Sb6S3Se2Te4 (space group Cm), sheet, 2 layers / HSEsol / calculated smallest direct gap: 0.800 eV